(100) HgSn₂S₃ surface in #139, d_slab = 3.9 Å
functional: DFT-HSE06
ionization potential: 6.0 eV

Pd₂V, thin film exposing the (100) face, thickness ~12 Å, Pt replacing the outermost Pd atoms
functional: DFT-HSE06
DOS near E_F (about ±0.2 eV): 0.604 states/eV per atom

A15 chromium, Mo(Cr) center (14-fold site), substitution level 1/32
functional: PET-OMat-S (machine-learned potential)
energy of substitution: 0.4 eV

(100) magnesium sesquicarbide surface in #12, d_slab = 14.0 Å
functional: DFT (LDA)
conduction band minimum below the vacuum level: 3.6 eV

half-Heusler FeTiTe, neutral Te(Fe) center, 48-atom supercell, referenced to the pure elements
functional: DFT-r2SCAN
E_f: 6.7 eV

(110) In₂Rh₃Mg surface in #123, d_slab = 9.0 Å
functional: DFT-PBEsol
DOS near E_F (about ±0.2 eV): 0.606 states/eV per atom

(100) Au₆La₅Sr surface in #65, d_slab = 7.9 Å
functional: SG4
work function: 2.7 eV

(100) Sc₂KRbAs₂O surface in #107, d_slab = 4.3 Å
functional: r2SCAN+D3(BJ)-ATM
ionization potential: 2.3 eV

tetragonal germanium phosphide, neutral Ge(P) center, 32-atom supercell
functional: r2SCAN+SOC
DOS near E_F (about ±0.4 eV): 0.236 states/eV per atom

NiB4 in R-3m
functional: DFT-r2SCAN
cell length a: 2.901 Å
c-axis lattice parameter: 14.97 Å

Ga₄Zn₃Ca₂Si in #21, Hg(Ga) center (site 2 of 3), substitution level 1/12
functional: DFT-r2SCAN
cell length a: 5.861 Å
cell length b: 5.853 Å
c-axis lattice parameter: 11.00 Å
mean distance between the dopant and its 4 nearest neighbours: 2.663 Å
change in average atomic volume: 1.373 %

YSiTe₃ in #162, Sb(Te) center, substitution level 1/18
functional: DFT (LDA)
calculated largest energy gap near the Fermi level: 0.379 eV
calculated occupied-unoccupied gap: 0.000 eV